Crystal  Case  Functional  Remark  Log10 of the net rate per site in s⁻¹, ignoring competing reactions (150 °C)  Log10 of the net rate per site in s⁻¹, ignoring competing reactions (250 °C)  Log10 of the net rate per site in s⁻¹, ignoring competing reactions (350 °C)  Log10 of the net rate per site in s⁻¹, ignoring competing reactions (450 °C)
aminated (001) surface of monoclinic HfO₂ with bridging NH₂ and OH densities of 3.8 and 3.8 nm⁻², respectively  reaction MoO2Cl2 → MoO2Cl(H)* + Cl* (addition of the surface's O-H to its oxo ligand, with what it took from the surface in brackets, in which further bonds part too), at a gas pressure of 10 Pa, in a 1.06 nm² simulation cell  transition-state theory on ωB97M-V//r2SCAN+rVV10  r2SCAN+rVV10 missed its lab check on sticking probabilities; a lower path may exist; other bonds change too; the product can fall back, so it assumes a further step that takes 1 s; the saddle may be that of another motion; the slab has a lower form; with estimated vibrations  -2.8  -1.2  -1.0  -1.5